{"compound": "BAlAsSb", "space_group": "R3m", "system": "(11-20) surface, 3.9 Å film", "method": "DFT (r2SCAN)", "ionisation energy [eV]": 5.51}
{"compound": "ordered Cd₀.₅Zn₀.₅Te", "space_group": "R3m", "system": "(112̄0) slab, 9.0 Å thin film", "method": "DFT (PBE)", "ionisation energy [eV]": 5.30}
{"compound": "o-hafnium oxide", "space_group": "Pca2₁", "system": "(100) slab, 10.4 Å thin film", "method": "HSE06@PBE", "ionisation energy [eV]": 8.43}
{"compound": "C2 Si1", "space_group": "P3m1", "system": "(112̄0) slab, 8.8 Å thin film", "method": "HSE03", "remark": "doubtful: the step to a band edge, which was taken from another method's bands, may not hold here", "ionisation energy [eV]": 5.14}
{"compound": "Bi1 Sb2 Sc1 Sn2 Te8", "system": "nanosheet", "method": "DFT (r2SCAN)", "remark": "doubtful", "ionisation energy [eV]": 5.27}
{"compound": "BeZn2S2Se", "space_group": "Imm2", "system": "(010) surface, 11.1 Å film", "method": "DFT (PBE)", "ionisation energy [eV]": 5.83}
{"compound": "O3 Pd1 Sr2", "system": "(001)-oriented film, ~13 Å thick, outermost Sr replaced by Ca", "method": "optB88-vdW", "ionisation energy [eV]": 3.64}
{"compound": "gamma-yttrium disilicate", "system": "(010) slab, 5.4 Å thin film", "method": "DFT (PBEsol)", "ionisation energy [eV]": 6.24}
{"compound": "S1 Te1 W1", "space_group": "R3m", "system": "nanosheet, 2-layer", "method": "PBE+D3(BJ)", "remark": "doubtful", "ionisation energy [eV]": 5.70}
{"compound": "ordered ZnS₀.₅Te₀.₅", "space_group": "R3m", "system": "(112̄0) slab, 6.1 Å thin film", "method": "DFT (PBEsol)", "ionisation energy [eV]": 5.51}
{"compound": "MoTe₂ (molybdenum ditelluride)", "system": "nanosheet", "method": "DFT (PBEsol)", "ionisation energy [eV]": 4.89}
{"compound": "PbSnSeTe", "space_group": "R3m", "system": "(11-20) surface, 4.5 Å film", "method": "DFT (PBEsol)", "ionisation energy [eV]": 4.79}